DFT results

Compound, Symmetry, Method, Volume [Å³ per atom]
Nb2RuPd, P4/mmm, DFT-r2SCAN, 15.9
Ag3Zn2Ga, Cmcm, DFT-r2SCAN, 16.4
Sc2FeRh5, Pbam, DFT-r2SCAN, 14.8
Y2MnCo3Ge4, P-4m2, DFT-r2SCAN, 16.3
RbHoMgBr6, P-31c, r2SCAN+rVV10, 35.2
TaNbVO6, P-31c, r2SCAN+U, 11.2
NaCuTiSeS2, Cmcm, DFT-r2SCAN, 19.2
BaCa2Ag6, P6/mmm, DFT-r2SCAN, 25.4
BaMg2RhGa, P4/mmm, DFT-r2SCAN, 25.0
RbCuScTe3, Cmcm, r2SCAN+rVV10, 30.3
ScHfGe, P4/nmm, DFT-r2SCAN, 20.5
CrFeCo14, P4/mmm, DFT-r2SCAN, 11.0
KIrIn3, Pm-3m, DFT-r2SCAN, 28.2
PtGeAs, Pbca, DFT-r2SCAN, 18.0
PbSn3Se4, Cmmm, r2SCAN+rVV10, 27.4
ZrNiBi, F-43m, DFT-r2SCAN, 20.2
CaEuZn2Ge2, P-3m1, DFT-r2SCAN, 22.2
V6GaSn, Amm2, DFT-r2SCAN, 14.7
NaScZrO4, Pmc2_1, DFT-r2SCAN, 12.2
Ni10Ga3Al3, Pm, DFT-r2SCAN, 11.4
Pt3Te8, R-3, r2SCAN+rVV10, 25.1
Ba2Al3O6F, P-1, DFT-r2SCAN, 15.3
Sc4Zr2Ga3N3, C2/c, DFT-r2SCAN, 15.9
TiRhIn, P4/mmm, DFT-r2SCAN, 16.9
Ba2NiH6, Cmce, DFT-r2SCAN, 13.7
CoPd2Pt, P4/mmm, DFT-r2SCAN, 14.1
WTeSe, P-3m1, r2SCAN+rVV10, 23.0
Sn4TeSe4, I4/m, r2SCAN+rVV10, 28.3
Y6MgIn3, P2_1/m, DFT-r2SCAN, 28.0
Ni3RhSi2, Pmc2_1, DFT-r2SCAN, 11.5
Na2ErSbTe4, P2/m, r2SCAN+rVV10, 30.9
SrIrO3, R-3c, DFT-r2SCAN, 12.3